With DFT-r2SCAN, we obtain for the (102) facet of Zr₂VAl₃ in P4/mmm a surface energy σ of 1.78 J m⁻².

Calculations on ThTeSe in Pnma with DFT-HSE06 yield a calculated smallest direct gap of 0.53 eV and a calculated band gap in the presence of spin-orbit coupling of 0.24 eV.

Calculations on a neutral O vacancy in geikielite (MgTiO3) in R-3 (O-rich) with DFT-r2SCAN yield a formation energy E_f of 6.41 eV.

Calculations on MgO in P6₃/mmc with DFT-r2SCAN yield a shear elastic modulus of 123 GPa and an elastic modulus of 296 GPa. In the lab, MgO (Fm-3m) shows a Young's modulus of 332 GPa (298 K, Irtran 5). In the lab, MgO (periclase, Fm-3m) shows a shear modulus of 131 GPa (298 K, VRH aggregate from single-crystal moduli).